Calculated properties

In2O3 in the amorphous state, In atom (bonded to 6 O; 2.53 Å from the defect) at an O vacancy holding two H (charge +2; as one H on metal and a hydroxyl; the missing O was bonded to 4 In; nearest metals In at 2.0 Å, In at 2.1 Å, In at 2.7 Å, In at 2.8 Å and In at 3.8 Å) | DFT-r2SCAN (remark: not checked against measurements; a learned potential made the glass; without the cell's charged background, about 0.2 eV higher per unit of positive charge; with the core hole its sign may differ) | initial-state indium 1s core-electron binding energy minus its mean value in the film without defects 0.44 eV | initial-state ΔBE(In 1s) vs. the same atom without the defect 0.43 eV
amorphous In-Ga-Zn-O (In:Ga:Zn = 4:2:3), In atom (bonded to 6 O; 2.81 Å from the defect) at interstitial H (charge -1; as a hydroxyl; nearest metals Zn at 2.3 Å, Zn at 2.5 Å, Zn at 2.7 Å, In at 2.7 Å and In at 2.8 Å) | DFT-r2SCAN (remark: not checked against measurements; a learned potential made the glass; it may ionize in a larger cell; metals trap two of the electrons, and in HSE06 such forms are almost never as stable as charge +1; without the cell's charged background, about 0.2 eV higher per unit of positive charge; with the core hole its sign may differ) | initial-state indium 1s core-electron binding energy minus its mean value in the film without defects 0.11 eV | initial-state ΔBE(In 1s) vs. the same atom without the defect 0.28 eV
amorphous In-Ga oxide (In:Ga = 1:1), In atom (bonded to 6 O; to 7 O without the defect; 2.73 Å from the defect) at interstitial H (charge +1; as a hydroxyl; nearest metals Ga at 2.5 Å, Ga at 2.7 Å, In at 2.7 Å, In at 2.7 Å and Ga at 2.8 Å) | DFT-r2SCAN (remark: not checked against measurements; a learned potential made the glass; without the cell's charged background, about 0.2 eV higher per unit of positive charge; with the core hole its sign may differ) | initial-state indium 1s core-electron binding energy minus its mean value in the film without defects -0.11 eV | initial-state ΔBE(In 1s) vs. the same atom without the defect 0.09 eV
amorphous InGaZnO4 generated with a cooling rate of 3 K/ps, In atom (bonded to 5 O; to 6 O without the defect; 2.70 Å from the defect) at an O vacancy (charge +2; the missing O was bonded to 3 In; nearest metals In at 2.3 Å, In at 2.6 Å, In at 2.7 Å, Ga at 2.8 Å and Ga at 3.1 Å) | DFT-r2SCAN (remark: not checked against measurements; a learned potential made the glass; without the cell's charged background, about 0.2 eV higher per unit of positive charge; with the core hole its sign may differ) | initial-state indium 1s core-electron binding energy minus its mean value in the film without defects 0.10 eV | initial-state ΔBE(In 1s) vs. the same atom without the defect 0.12 eV
amorphous In-Ga-Zn-O (In:Ga:Zn = 3:1:1), In atom (bonded to 5 O; 2.68 Å from the defect) at interstitial H (charge -1; as H on metal; nearest metals Zn at 1.7 Å, In at 1.9 Å, Zn at 2.3 Å, In at 2.7 Å and In at 3.3 Å) | DFT-r2SCAN (remark: not checked against measurements; a learned potential made the glass; usually not the lowest form at this charge; includes a lasting rearrangement of the glass; without the cell's charged background, about 0.2 eV higher per unit of positive charge; with the core hole its sign may differ) | initial-state indium 1s core-electron binding energy minus its mean value in the film without defects -0.20 eV | initial-state ΔBE(In 1s) vs. the same atom without the defect -0.07 eV
amorphous In-Ga-Zn-O (In:Ga:Zn = 2:2:1), In atom (neighbours O at 2.11, 2.12, 2.14, 2.17 and 2.18 Å; nearest metal Zn at 3.13 Å; 3.02 Å from the defect) at interstitial H (charge +1; as a hydroxyl; nearest metals In at 2.5 Å, In at 2.7 Å, In at 2.7 Å, In at 2.7 Å and Zn at 2.7 Å) | DFT-r2SCAN (remark: not checked against measurements; a learned potential made the glass; includes a lasting rearrangement of the glass; without the cell's charged background, about 0.2 eV higher per unit of positive charge; with the core hole its sign may differ) | initial-state indium 1s core-electron binding energy minus its mean value in the film without defects 0.16 eV | initial-state ΔBE(In 1s) vs. the same atom without the defect 0.41 eV
amorphous In-Ga-Zn-O (In:Ga:Zn = 3:1:2), In atom (bonded to 5 O; 3.53 Å from the defect) at an O vacancy holding one H (charge -1; as H on metal; the missing O was bonded to 2 In, 1 Ga and 1 Zn; nearest metals Ga at 1.9 Å, Zn at 1.9 Å, In at 2.1 Å, In at 2.3 Å and In at 3.7 Å) | DFT-r2SCAN (remark: not checked against measurements; a learned potential made the glass; metals trap two of the electrons, and in HSE06 such forms are almost never as stable as charge +1; without the cell's charged background, about 0.2 eV higher per unit of positive charge; with the core hole its sign may differ) | initial-state indium 1s core-electron binding energy minus its mean value in the film without defects 0.29 eV | initial-state ΔBE(In 1s) vs. the same atom without the defect 0.05 eV
amorphous InZnO_x (In/Zn = 2/1), In atom (bonded to 5 O; to 6 O without the defect; 2.64 Å from the defect) at an O vacancy (charge +2; the missing O was bonded to 3 In; nearest metals In at 2.2 Å, In at 2.4 Å, In at 2.6 Å, In at 3.2 Å and Zn at 3.3 Å) | DFT-r2SCAN (remark: not checked against measurements; a learned potential made the glass; without the cell's charged background, about 0.2 eV higher per unit of positive charge; with the core hole its sign may differ) | initial-state indium 1s core-electron binding energy minus its mean value in the film without defects 0.54 eV | initial-state ΔBE(In 1s) vs. the same atom without the defect 0.43 eV
amorphous In-Ga-Zn-O (In:Ga:Zn = 1:1:2), In atom (bonded to 6 O; to 5 O without the defect; 2.53 Å from the defect) at interstitial H (charge -1; as a hydroxyl; nearest metals Zn at 2.3 Å, Zn at 2.4 Å, In at 2.5 Å, Ga at 2.6 Å and Ga at 2.8 Å) | DFT-r2SCAN (remark: not checked against measurements; a learned potential made the glass; it may ionize in a larger cell; metals trap two of the electrons, and in HSE06 such forms are almost never as stable as charge +1; without the cell's charged background, about 0.2 eV higher per unit of positive charge; with the core hole its sign may differ) | initial-state indium 1s core-electron binding energy minus its mean value in the film without defects -0.20 eV | initial-state ΔBE(In 1s) vs. the same atom without the defect -0.29 eV
amorphous In-Ga-Zn-O (In:Ga:Zn = 1:1:4), In atom (bonded to 5 O and 1 H; to 5 O without the defect; 2.21 Å from the defect) at an O vacancy holding one H (charge -1; as H on metal; the missing O was bonded to 1 In, 1 Ga and 1 Zn; nearest metals Ga at 2.0 Å, In at 2.1 Å, Zn at 2.4 Å, In at 3.2 Å and Zn at 3.5 Å) | DFT-r2SCAN (remark: not checked against measurements; a learned potential made the glass; it may ionize in a larger cell; metals trap two of the electrons, and in HSE06 such forms are almost never as stable as charge +1; without the cell's charged background, about 0.2 eV higher per unit of positive charge; with the core hole its sign may differ) | initial-state indium 1s core-electron binding energy minus its mean value in the film without defects 0.03 eV | initial-state ΔBE(In 1s) vs. the same atom without the defect -0.05 eV
amorphous In-Ga-Zn-O (In:Ga:Zn = 2:3:1), In atom (bonded to 5 O; 3.50 Å from the defect) at interstitial H (charge -1; as H on metal; nearest metals Ga at 1.6 Å, In at 2.2 Å, Ga at 3.0 Å, Zn at 3.0 Å and Ga at 3.3 Å) | DFT-r2SCAN (remark: not checked against measurements; a learned potential made the glass; usually not the lowest form at this charge; includes a lasting rearrangement of the glass; without the cell's charged background, about 0.2 eV higher per unit of positive charge; with the core hole its sign may differ) | initial-state indium 1s core-electron binding energy minus its mean value in the film without defects 0.51 eV | initial-state ΔBE(In 1s) vs. the same atom without the defect 0.05 eV
amorphous In-Ga-Zn-O (In:Ga:Zn = 4:1:1), In atom (neighbours O at 2.09, 2.14, 2.23, 2.28 and 2.29 Å; H at 2.02 Å; nearest metal Zn at 3.14 Å; 2.02 Å from the defect) at an O vacancy holding one H (charge +1; as H on metal; the missing O was bonded to 3 In and 1 Ga; nearest metals In at 2.2 Å, In at 2.2 Å, In at 2.3 Å, Ga at 2.4 Å and In at 3.1 Å) | DFT-r2SCAN (remark: not checked against measurements; a learned potential made the glass; without the cell's charged background, about 0.2 eV higher per unit of positive charge; with the core hole its sign may differ) | initial-state indium 1s core-electron binding energy minus its mean value in the film without defects 0.33 eV | initial-state ΔBE(In 1s) vs. the same atom without the defect 0.39 eV